Computed values

We ran DFT-r2SCAN on the (110) face of pyrochlore Ho2O7Sn2 (terminated by 2 O, with HoSn beneath and, on the other side, HoSnO3-terminated, with 2 O beneath) and found that its mean surface energy γ is 1.67 J/m^2 and its average isotropic surface stress (positive = tensile) is 1.6 N/m. We ran r2SCAN+rVV10 on the (110) face of AlIn3Sb4 (space group No. 215) (InAlSb2-terminated, with In2Sb2 beneath and, on the other side, In2Sb2-terminated, with InAlSb2 beneath) and found that its mean surface energy γ is 0.60 J/m^2 and its average isotropic surface stress (positive = tensile) is 0.5 N/m. When the (100) face of Ba6In2O (space group No. 225) (Ba4O-terminated, with Ba beneath and, on the other side, Ba-terminated, with 2 In beneath) is calculated with DFT-r2SCAN, the mean surface energy γ is 0.39 J/m^2 and the average isotropic surface stress (positive = tensile) is 0.4 N/m. When the (001) face of Al6Fe (space group No. 63) (terminated by 2 Al, with Al beneath and, on the other side, Al-terminated, with FeAl2 beneath) is calculated with DFT-r2SCAN, the mean surface energy γ is 1.35 J/m^2 and the average isotropic surface stress (positive = tensile) is 2.7 N/m.